| compound | symmetry | method | E(lowest collinear) − E(spin spiral) [meV per magnetic atom] | spin-spiral rotation angle per unit length [° per nm] | angular deviation δθ from collinearity for the nearest twisted spin pair in the magnetic spiral [degrees] | proportion of the spin-twist energy penalty cancelled by competing interactions [%] |
|---|---|---|---|---|---|---|
| Mn2PdAu | I4/mmm | r²SCAN | 0.0 | 0 | 0.00 | 20 |